formula, space group, method, rms displacement along one axis at 298 K (La) [Å], rms displacement along one axis at 298 K (Th) [Å], rms displacement along one axis at 298 K (S) [Å]
orthorhombic La2ThS5, Pnma, r²SCAN, 0.086, 0.076, 0.091